With r²SCAN, we obtain for an Y–Y defect pair (Y_Sn–Y_Sn) in α-SnO [P4/nmm] (net charge 0 e) a q_Bader(Sn) for one atom 3.8 Å from the defect center of 0.96 e, a mean QTAIM charge q(O) of 3 atoms 4.2 Å from the centre of the defect of -1.36 e, a q_Bader(O) for one atom 4.3 Å from the defect center of -1.31 e, a q_Bader(Sn) for one atom 4.5 Å from the defect center of 0.88 e, a q_Bader(Sn) for one atom 4.7 Å from the defect center of 1.29 e and a q_Bader(O) for one atom 4.9 Å from the defect center of -1.36 e.

With r²SCAN, we obtain for an O vacancy with added H near the interface of amorphous Al2O3 on bixbyite In2O3(001) (0.0 Å into the amorphous Al2O3 from interface 2) (remark: one site in one model; includes a wider rearrangement of the stack; a lower structure may be missing; the passivant doesn't stay bonded at the defect; not checked against measurements) a BE w.r.t. free H atom (EF at bixbyite In2O3 VB edge, positive = bound) of 4.58 eV and a binding energy relative to an isolated H atom with the Fermi level at midgap of bixbyite In2O3 (positive = bound) of 3.75 eV.